Calculated properties

Crystal & Case & Functional & Remark & Harmonic free energy of adsorption at 10 Pa (200 °C) [eV] & Harmonic free energy of adsorption at 10 Pa (300 °C) [eV] & Harmonic free energy of adsorption at 10 Pa (400 °C) [eV] \\
\hline
Al(dmap)(CH3)2 adsorbed on Al/Cu-terminated η2-CuAl(001) (axes b < c < a) & dmap: 1-dimethylamino-2-propoxide & optB88-vdW//rev-vdW-DF2 & the same calculation in rev-vdW-DF2 missed its lab check on binding energies & -0.45 & -0.14 & 0.17 \\
AlCpCl2 adsorbed on Al/Ru-terminated RuAl(110) & - & rev-vdW-DF2 & this method missed its lab check on binding energies; an adsorbate's ring lies on the surface, and has nearly left its metal & -2.01 & -1.70 & -1.40 \\
Cl adatom on Al-terminated Ni$_{2}$Al$_{3}$(10$\bar{1}$1) & - & r2SCAN+rVV10//rev-vdW-DF2 & the same calculation in rev-vdW-DF2 missed its lab check on binding energies & -3.47 & -3.27 & -3.07 \\
SiH$_{3}$I adsorbed on the Si-terminated Mo$_{5}$Si$_{3}$(110) surface & - & optB88-vdW//rev-vdW-DF2 & the same calculation in rev-vdW-DF2 missed its lab check on binding energies; some starts fell apart, so it may be short-lived & -0.06 & 0.20 & 0.45 \\
CH$_{3}$I on the Si-terminated ZrSi$_{2}$(021) surface (axes c < a < b) & - & rev-vdW-DF2 & this method missed its lab check on binding energies & 0.40 & 0.62 & 0.84 \\
cyclo[CH2CH2CH2CH2CH2] adsorbed on Al-terminated NiAl(100) & - & r2SCAN+rVV10//rev-vdW-DF2 & the same calculation in rev-vdW-DF2 missed its lab check on binding energies & 0.72 & 0.95 & 1.17 \\
(CH3)2NNH2 adsorbed on Co(0001) & - & optB88-vdW//rev-vdW-DF2 & the same calculation in rev-vdW-DF2 missed its lab check on binding energies & 0.01 & 0.28 & 0.55 \\
[CH3][N]1[SiH]2[N]([CH3])[C]12[CH3] adsorbed on Ni(111) & - & r2SCAN+rVV10//rev-vdW-DF2 & the same calculation in rev-vdW-DF2 missed its lab check on binding energies; some starts fell apart, so it may be short-lived & -2.52 & -2.24 & -1.97 \\
Al(N(CH3)2)2(Me-amd) adsorbed on Al/Cu-terminated θ-CuAl2(101) & Me-amd: N,N'-dimethylacetamidinate & r2SCAN+rVV10//rev-vdW-DF2 & the same calculation in rev-vdW-DF2 missed its lab check on binding energies & -0.67 & -0.30 & 0.07 \\
SiH(CH$_{3}$)$_{3}$ on Pt(111) & - & r2SCAN+rVV10//rev-vdW-DF2 & the same calculation in rev-vdW-DF2 missed its lab check on binding energies & 0.42 & 0.64 & 0.86 \\